Computed values

We ran r2SCAN with HSE06's shift on hafnium zirconium lanthanum oxide glass (Zr/(Hf+Zr+La) = 0.35, La/(Hf+Zr+La) = 0.11) (remark: a learned potential made the glass) and found that its calculated optical band gap Eg from the Tauc plot is 5.31 eV and its n(633 nm) is 2.100. When Se-Ge-Te glass (10 at.% Ge and 5 at.% Te, balance Se) is calculated with r2SCAN with HSE06's shift (remark: a learned potential made the glass; this method failed a lab check: Tauc gap, between like materials), the calculated optical band gap Eg from the Tauc plot is 1.47 eV. When hafnium zirconium tellurium oxide glass (Hf0.62Zr0.11Te0.27O2) is calculated with r2SCAN with HSE06's shift (remark: a learned potential made the glass), the calculated optical band gap Eg from the Tauc plot is 4.07 eV and the n(633 nm) is 2.101. When Te-Sb-Ge glass (33 at.% Sb and 32 at.% Ge, balance Te) is calculated with r2SCAN with HSE06's shift (remark: a learned potential made the glass; this method failed a lab check: Tauc gap, between like materials), the calculated optical band gap Eg from the Tauc plot is 0.317 eV. We ran r2SCAN with HSE06's shift on amorphous Sn52In20W18Zn10 oxide (remark: a learned potential made the glass) and found that its calculated optical band gap Eg from the Tauc plot is 3.24 eV and its n(633 nm) is 2.030. We ran r2SCAN with HSE06's shift on Se-As-Ge glass (43 at.% As and 12 at.% Ge, balance Se) (remark: a learned potential made the glass; this method failed a lab check: Tauc gap, between like materials) and found that its calculated optical band gap Eg from the Tauc plot is 1.39 eV. We ran r2SCAN with HSE06's shift on amorphous Ge38Ga19Se43 (remark: a learned potential made the glass; this method failed a lab check: Tauc gap, between like materials) and found that its calculated optical band gap Eg from the Tauc plot is 0.759 eV. We ran r2SCAN with HSE06's shift on amorphous Hf35Zr29Al20Ta16 oxide (remark: a learned potential made the glass) and found that its calculated optical band gap Eg from the Tauc plot is 5.12 eV and its n(633 nm) is 2.061. When amorphous Hf78Zr12Ta10 oxide is calculated with r2SCAN with HSE06's shift (remark: a learned potential made the glass), the calculated optical band gap Eg from the Tauc plot is 5.10 eV and the n(633 nm) is 2.112. We ran r2SCAN with HSE06's shift on amorphous Ti41Zr36Ta23 oxide (remark: a learned potential made the glass) and found that its calculated optical band gap Eg from the Tauc plot is 4.26 eV and its n(633 nm) is 2.250. When tantalum lanthanum oxide glass (La/(Ta+La) = 0.35) is calculated with r2SCAN with HSE06's shift (remark: a learned potential made the glass), the calculated optical band gap Eg from the Tauc plot is 5.00 eV and the n(633 nm) is 2.047. We ran r2SCAN with HSE06's shift on SiON glass (37.4 at.% Si, 38.2 at.% O and 24.4 at.% N) (remark: a learned potential made the glass) and found that its calculated optical band gap Eg from the Tauc plot is 5.45 eV and its n(633 nm) is 1.711.